Computed values

Pb3CdTe2S2 (space group Pmmm) was studied in SevenNet-l3i5 (machine-learned potential), where its formation energy per atom equals -0.36 eV/atom.

Mg2ZnSi (space group Amm2) was studied in r²SCAN-L, where its formation energy per atom equals -0.05 eV/atom.